Q: What does r²SCAN+rVV10 give for the ligand transfer F* + TiCl4 → Cl* + TiFCl3, which hands Cl to a top Ti atom (originally bonded to 4 O and 2 F) on fluorinated anatase TiO2(101) surface bearing 10.3 F per nm² (periodic surface cell, 1.16 nm² in area)?
A: The length of the new Cl-Ti bond in the product is 2.19 Å.